Simulation summary

GeV2C2Sn (P3m1) by r2SCAN → calculated Eg 0.00 eV
ordered Al₀.₅In₀.₅GaNAs (Pm, no. 6) by HISS → calculated Eg 0.99 eV
VPd2Au (Fmmm) by PBEsol → calculated Eg 0.00 eV
ordered Hf₀.₂₅Ti₀.₇₅ (P4/mmm, no. 123) by HSE06 → calculated Eg 0.00 eV
TiIrRhAl₆ (P4mm, no. 99) by WC → calculated Eg 0.00 eV
GeSi7 (Cm), -1.6% biaxial strain in the (001) plane by HSE06 → calculated Eg 0.91 eV
3R-niobium(IV) sulfide (R3m, no. 160), +1% (0001) biaxial strain by OFR2 → calculated Eg 0.00 eV [experiment: unstrained NbS2 (phase not stated): band gap 0 eV (a metal, no gap)]
KLiSnS₂ (C2/m, no. 12), under an applied pressure of 2 GPa by PBEsol → calculated Eg 1.62 eV
ZrSnPtS6 (P3m1) by rev-vdW-DF2 → calculated Eg 0.49 eV
YCu₂Sn (Fm3̄m, no. 225) by PBEsol → calculated Eg 0.00 eV
Co₂LiSn (Fm3̄m, no. 225), keeping the Co₂FeSn lattice by r²SCAN+rVV10 → calculated Eg 0.00 eV
TaWInC (P-6m2) by MS0 → calculated Eg 0.00 eV